{"compound": "hydroxylated anatase TiO2(001), with 4.7 terminal OH per nm²", "system": "C atom (bonded to 3 H and Si; one of 3 alike) of intact adsorbed trimethyl(pyrrolidino)silane, coverage 0.78 per nm²", "method": "r²SCAN ΔSCF on r²SCAN+rVV10 geometries", "remark": "not checked against measurements; the real surface's full reconstruction is left out; at best metastable, as a reacted form is lower", "core-level C 1s binding-energy shift (relative to C bonded to 3 H and Si in gaseous SiMe3(NC4H8)) [eV]": -0.20, "initial-state part of the C 1s shift (relative to C bonded to 3 H and Si in gaseous SiMe3(NC4H8)) [eV]": 0.95, "final-state (screening) part of the C 1s shift (relative to C bonded to 3 H and Si in gaseous SiMe3(NC4H8)) [eV]": -1.15}
{"compound": "amorphous HfO2 with 6.7 F per nm²", "system": "C atom (bonded to 3 H and Al; C-Al 1.97 Å) of intact adsorbed AlMe2Cl, coverage 0.84 per nm²", "method": "PBEsol ΔSCF on r²SCAN+rVV10 geometries", "remark": "not checked against measurements; one small patch, and a learned potential made the glass; the surface is metastable, as it has a lower form", "C 1s photoelectron binding-energy shift ΔE_b, taking C bonded to 3 H and Al in gaseous AlCl(CH3)2 as zero [eV]": -1.22}
{"compound": "α-cristobalite SiO2(101) with 2.4 OSiMe3 and 2.4 OH per nm²", "system": "C atom (in a molecule with no bond to the surface; bonded to 2 H, N and C; one of 4 alike) of intact adsorbed Zr(NEtMe)4, coverage 0.61 per nm²", "method": "r²SCAN ΔSCF on r²SCAN+rVV10 geometries", "remark": "not checked against measurements; one of several forms of this termination", "shift in C 1s binding energy relative to C bonded to 2 H, N and C in gas-phase Zr(NEtMe)4 (TEMAZ) [eV]": -0.60, "initial-state part of the C 1s shift (relative to C bonded to 2 H, N and C in gaseous Zr(NEtMe)4) [eV]": -0.10, "final-state (screening) part of the C 1s shift (relative to C bonded to 2 H, N and C in gaseous Zr(NEtMe)4) [eV]": -0.50}
{"compound": "pristine β-Si3N4(0001)", "system": "C atom (in C2H7Si; bonded to 3 H and Si; one of 2 alike) of reacted SiHMe3 (split into C2H7Si (on N and Si) and CH3 (on Si)), 0.67 nm⁻² coverage", "method": "PBEsol ΔSCF on r²SCAN+rVV10 geometries", "remark": "not checked against measurements; the surface is metastable, as it has a lower form; other products may be lower", "core-level C 1s binding-energy shift (relative to C bonded to 3 H and Si in gaseous SiHMe3) [eV]": -0.05}
{"compound": "bare wurtzite ZnO(10-10)", "system": "C atom (in CH3; bonded to 3 H, and to Zn of the surface) of the adsorbed product of the step GaMe3 → GaMe2* + Me*, coverage 0.75 per nm²", "method": "r²SCAN ΔSCF on r²SCAN+rVV10 geometries", "remark": "not checked against measurements; the product may have lower forms", "C 1s XPS chemical shift vs. gas-phase Ga(CH3)3 (C bonded to 3 H and Ga) [eV]": -1.84, "initial-state contribution to the C 1s core-level shift relative to C bonded to 3 H and Ga in gaseous GaMe3 [eV]": -0.30, "ΔE_FS for C 1s relative to C bonded to 3 H and Ga in gaseous GaMe3 [eV]": -1.54}
{"compound": "Ir(111), with a quarter layer of O in fcc hollows (2×2)", "system": "C atom (bonded to 3 H and N; one of 2 alike) of intact adsorbed SiH3(NMe2), coverage 0.98 per nm²", "method": "RPBE ΔSCF on r²SCAN+rVV10 geometries", "remark": "not checked against measurements; at best metastable, as a reacted form is lower", "core-level C 1s binding-energy shift (relative to C bonded to 3 H and N in gaseous SiH3(NMe2), after adding the adsorbate-free surface's work function) [eV]": -0.88}
{"compound": "Cl–Si(100)(2×1) with one Si–Cl bond per dimer atom", "system": "C atom (in CH2; bonded to 2 H, and to 2 Si of the surface) of reacted CH2 (inserted into a surface Si-Si bond), 0.85 nm⁻² coverage", "method": "r²SCAN ΔSCF on r²SCAN+rVV10 geometries", "remark": "not checked against measurements; other products may be lower", "C 1s core-level shift with respect to C bound to 4 H atoms in gaseous CH4 [eV]": -1.76, "C 1s BE shift, initial-state part (reference: C bonded to 4 H in gas-phase CH4) [eV]": 1.59, "electronic relaxation part of the carbon 1s XPS shift, referenced to C attached to 4 H in CH4 vapour [eV]": -3.35}
{"compound": "surface-hydroxylated (0001) α-Al2O3 (areal density of bridging OH = 15.3 nm⁻²)", "system": "C atom (in a molecule with no bond to the surface; bonded to O and 3 C; one of 4 alike) of intact adsorbed Hf(OtBu)4, 0.73 nm⁻² coverage", "method": "HSE06 ΔSCF on r²SCAN+rVV10 geometries", "remark": "not checked against measurements", "core-level C 1s binding-energy shift (relative to C bonded to O and 3 C in gaseous Hf(OtBu)4) [eV]": -0.65}